DFT results

Li3Mg2F7 in Cmc21 by r2SCAN => mean electron effective mass 0.66 electron masses
C$_{24}$H$_{32}$FeN$_8$O$_4$ in #2 by r2SCAN+rVV10 => mean electron effective mass 4.30 electron masses
MnSeS in #160 by r2SCAN+rVV10 => mean electron effective mass 1.00 electron masses
C15H13Cl2NO2 in P-1 by r2SCAN+rVV10 => mean electron effective mass 2.90 electron masses